Computed values

We ran rev-vdW-DF2 on HCOOH adsorbed on the Ru(101̄5) surface with 1.8 preadsorbed Cp ligands per nm² (1.69 nm² surface supercell) and found that its net QTAIM charge on the adsorbate is -0.55 e, its adsorbate-induced work function change is 0.09 eV and its highest unscaled harmonic adsorbate frequency ω_max is 3374 cm-1. We ran rev-vdW-DF2 on IrF6 adsorbed on Ir(111) precovered with 5.8 CO per nm² (1.03 nm² cell) and found that its net QTAIM charge on the adsorbate is -1.44 e, its adsorbate-induced work function change is 0.95 eV and its highest unscaled harmonic adsorbate frequency ω_max is 617 cm-1.